Calculated properties

Within LDA on r²SCAN+rVV10 geometries, a vacuum-separated HfO₂ (001) slab containing 6 cation planes and constructed from the non-centrosymmetric orthorhombic structure (space group Pca2_1) (polar axis c, 1×2 cell, with 2 × (OH⁻ added on the positive face and H⁺ added on the negative face), doped with 2 N for O and 1 O vacancy per 52 Å² cell, dopants in the middle layers) (remark: not checked against measurements; the doped film is only metastable; includes a rearrangement of a face) is found to have a solution energy with NH₃ consumed and H₂O released of 2.960 eV per N.

Within r²SCAN+rVV10, a free-standing (101) slab of tetragonal (P42/nmc) Hf₀.₅Zr₀.₅O₂ with 6 cation layers (indexed on a 3.6 × 3.6 × 5.2 Å cell, Hf and Zr in alternate planes, with 2 H2O taken up on each face, doped with 2 N for O and 1 O vacancy per 45 Å² cell, dopants in the middle layers) (remark: not checked against measurements) is found to have a solution energy with NH₃ consumed and H₂O released of 2.751 eV per N.

a vacuum-separated ZrO₂ (111) slab containing 6 cation planes and constructed from the non-centrosymmetric orthorhombic structure (space group Pca2_1) (polar axis c, with 1 × (OH⁻ added on the positive face and H⁺ added on the negative face), doped with 2 N for O and 1 O vacancy per 46 Å² cell, dopants in the middle layers) was studied in PBEsol on r²SCAN+rVV10 geometries (remark: not checked against measurements; the doped film is only metastable), where its solution energy with NH₃ consumed and H₂O released equals 2.731 eV per N.